Task: estimate the r2SCAN+rVV10 result for a wurtzite-type Al0.67Sc0.33N(0001) layer contacted on both sides by grounded TiN(001) electrodes (thickness: 8 cation planes, alloy ordering: zigzag chains of the minority cation, electrodes: B1 TiN strained to the film, model: abrupt, single-domain, interface: the one P points to) (remark: not checked against measurements; the electrode is strained by up to 5.6%).
Answer: area-normalised count of contacts from film aluminum to electrode nitrogen 4.8 per nm², d_min(Al_film–N_electrode) 1.96 Å, average Al(film)–N(electrode) bond length 1.99 Å, area-normalised count of contacts from film scandium to electrode nitrogen 3.6 per nm², d_min(Sc_film–N_electrode) 2.17 Å and average Sc(film)–N(electrode) bond length 2.32 Å